| Formula | Symmetry | System | Theory | Remark | Result |
|---|---|---|---|---|---|
| MgMnPCl | R3m | - | PBE | not the ground state | net magnetic moment 1.08 μB per atom |
| Hg₂Ca₂AsSb | P4mm | on the lattice of Na2Ca2AsSb | PBEsol | - | density of states within about 0.2 eV of the Fermi level 0.551 states/eV per atom |
| CoSi₂ (cobalt disilicide) | I4/mmm | at 4 GPa | PBEsol | - | density of states within about 0.2 eV of the Fermi level 0.339 states/eV per atom; mean Fermi velocity 5.985 10⁵ m/s; enthalpy relative to the P-3m1 structure 56.81 meV/atom |
| ZnSnN2 | R3m | - | PBE | - | volume 14.3 Å³ per atom |
| SrMg₂CO | P3m1 | - | SevenNet-l3i5 (machine-learned potential) | - | elastic constant C44 37.16 GPa |
| GaAlPBi | Pmm2 | - | rSCAN | - | volume 25.8 Å³ per atom |
| MnNi₃N | P4/mmm | - | PBEsol | - | net magnetic moment 0.74 μB per atom |
| K₂TaNbO₆ | P4/mmm | -1.2% uniaxial strain along [001] | PET-OMat-S (machine-learned potential) | - | energy relative to the unstrained cell 2.238 meV/atom; uniaxial stress, positive in tension -4.608 GPa |